We ran DFT (r2SCAN) on the (100) surface of BaMg2InSn (space group P4/nmm) (ending in BaMg2InSn over BaMg2InSn) and found that its perpendicular relaxation of the outermost barium atoms away from the slab's central plane is -0.08 Å, its perpendicular relaxation of the outermost indium atoms away from the slab's central plane is -0.10 Å and its perpendicular relaxation of the outermost tin atoms away from the slab's central plane is 0.11 Å.

We ran r2SCAN+rVV10 on the (001) surface of HIO3 (space group P212121) (ending in O over O) and found that its perpendicular relaxation of the outermost oxygen atoms away from the slab's central plane is 0.11 Å.